1. AlSi7C7N in Pmn2_1, no. 31: r2SCAN+rVV10 crystal density 3.23 g/cm^3, ΔE vs. competing phases 19 meV/atom, atomization energy per atom 6.49 eV atom⁻¹
2. ZnFe7Si4O16 in Pmn21: r2SCAN+U formation enthalpy -2.2 eV atom⁻¹
3. Al2Ag6Mg in P-3m1, no. 164: r2SCAN crystal density 7.83 g/cm^3, ΔE vs. competing phases 81 meV/atom, atomization energy per atom 2.93 eV atom⁻¹, DOS at the Fermi level 0.31 per eV per atom
4. Cd2BiBr2 in P2_1/c, no. 14: r2SCAN+D4 shear modulus μ 8 GPa, elastic modulus (E) 23 GPa
5. HfTh3Li8Te12 in C2, no. 5: r2SCAN crystal density 5.86 g/cm^3, ΔE vs. competing phases 8 meV/atom, atomization energy per atom 3.92 eV atom⁻¹
6. Sc2Co3Si5 in C2/c, (010) surface: r2SCAN vacuum work function 4.1 eV
7. Hg3Te2Cl2 in I213: r2SCAN+rVV10 compression modulus 25 GPa
8. PtNi11Ti4 in C2/m, no. 12: r2SCAN compression modulus 217 GPa